Computed values

1. bare W(110) versus amorphous Si3N4 with 4.3 NH2 and 4.3 NH per nm², initial uptake of HfCl4 after the inhibitor iodoethane (100 Pa; a layer with a one-molecule gap in each cell wherever it stays), precursor at 10 Pa: transition-state theory on optB88-vdW//r²SCAN+rVV10 (no better than guessing on published processes) (remark: r2SCAN+rVV10 missed its lab check on sticking probabilities; first steps on ideal surfaces, not a film's selectivity; one patch of a glass that a learned potential made; the slab has a lower form; this approach missed its lab check on selectivity; uptake on Si3N4 may be too high; uptake on W(110) may be too high) base-10 logarithm of the uptake rate on W(110) relative to Si3N4 at 150 °C 0.0, base-10 logarithm of the uptake rate on W(110) relative to Si3N4 at 250 °C -0.5